Calculated properties

MgSnF6 in P312 | G0W0+BSE | binding energy of the lowest direct exciton: 2.428 eV | energy of the lowest bright exciton: 7.122 eV | refractive index at 589 nm with excitons: 1.456
GaNbO4 in F-43m | HSE06+BSE | binding energy of the lowest direct exciton: 2.559 eV | energy of the lowest bright exciton: 4.260 eV | refractive index at 589 nm with excitons: 1.678
NaNO3 in R-3c, rhombohedral, on the lattice of AgNO3 | HSE06+BSE | binding energy of the lowest direct exciton: 5.193 eV | energy of the lowest bright exciton: 3.998 eV
cesium indium tungsten oxide (CsInW2O8) in P-3m1, trigonal | HSE06+BSE | binding energy of the lowest direct exciton: 2.427 eV | energy of the lowest bright exciton: 4.614 eV | refractive index at 589 nm with excitons: 1.761